Q: What does r2SCAN+U give for K<sub>2</sub>CrBr<sub>4</sub>F [P4/mmm]?
A: The ΔH<sub>f</sub> is -1.8 eV atom⁻¹.